Computed values

| Formula | Symmetry | Case | Method | Remark | Result |
|---|---|---|---|---|---|
| Rb2Pt3TiI6Cl6 | P-1 | (100) surface | r2SCAN | perhaps lowered by a distortion | surface energy 0.2 J/m2 |
| BiRuO$_{4}$ | C2/c, #15 | - | HSEsol | - | calculated least direct gap 1.37 eV; density 8.63 g/cm³; energy above competing phases -3 meV/atom |
| ZnScNb$_{2}$N$_{5}$ | Cm, #8 | - | r2SCAN | - | formation energy -1.1 eV/atom |
| MnZrO$_{3}$ | R3c, #161 | - | r2SCAN | - | formation energy -3.0 eV/atom |